zirconium(IV) carbide (ZrC), (110)-oriented film, about 8 Å thick
functional: r2SCAN+SOC
work function: 3.48 eV